Calculated properties

With MACE-MPA-0 (machine-learned potential), we obtain for tetragonal AcLa [P4/mmm] a volume of 41.1 Å³ per atom.
Calculations on a neutral W-on-vanadium antisite in hexagonal B6V2W [P6/mmm] (27-atom cell) with LDA yield a DOS within ~0.4 eV of EF of 0.469 states/eV per atom.
With PBEsol, we obtain for C incorporated on the O sublattice in ceria (cerium(IV) oxide) [Fm-3m] (2.5% C) a calculated largest spacing between adjacent energy levels near the Fermi level of 0.637 eV and a calculated energy gap between occupied and unoccupied states of 0.253 eV. In the lab, undoped CeO2 (Fm-3m) shows a band gap of 3.2 eV (approximate value).
With PBEsol, we obtain for the neutral P vacancy (site 1 of 2) in orthorhombic AsIn6P2Sb3 [Pmm2] (24-atom cell, from the pure elements) an energy of formation of 1.81 eV.
With r2SCAN, we obtain for Co incorporated on the Pt sublattice in trigonal GeHfPt [P31m] (1 in 9) a c-axis lattice parameter of 3.887 angstrom and a ΔV/V (per-atom volumes) of -1.146 %.
Calculations on a neutral Zn-on-Pd antisite (site 2 of 7) in orthorhombic AsPd14Zn [Amm2] (32-atom cell) with HSE06 yield a DOS within ~0.4 eV of EF of 0.638 states/eV per atom.
With HSE06, we obtain for monoclinic BaPZn(010) [C2/m] (12.5 Å film) a calculated bandgap energy of 0.39 eV.
With HSE06, we obtain for EuGa4 [I4/mmm] a DOS within ~0.2 eV of EF of 0.171 states/eV per atom, a spin polarization around the Fermi energy of 13.28 % and a largest local spin magnetic moment μ_spin of 6.974 μB.
With PET-OMAD-S (machine-learned potential), we obtain for the neutral Sr vacancy in tetragonal Ag3SnSr2Zn4 [P-4m2] (30-atom cell, from the pure elements) an energy of formation of 2.89 eV.
With vdW-DF2, we obtain for tetragonal InNSr(100) [P4/nmm] (7.7 Å film) an E_vac − E_VBM of 2.92 eV.
With HSE06, we obtain for a neutral Ba self-interstitial in rhombohedral BaCu3S3 [R-3] (28-atom cell) a DOS within ~0.4 eV of EF of 0.290 states/eV per atom.
With r²SCAN+D3(BJ), we obtain for a sheet of CaS2C2O6F6 [R-3] (2 layers) a cleavage energy Ecl of 0.10 J/m2.